Calculated properties

We ran r2SCAN meta-GGA on CsSrAsO<sub>4</sub> (space group P2<sub>1</sub>/m) and found that its net moment is 0.00 μB per atom.
We ran r2SCAN meta-GGA on SrPd3As (space group P4mm) and found that its net moment is 0.00 μB per atom.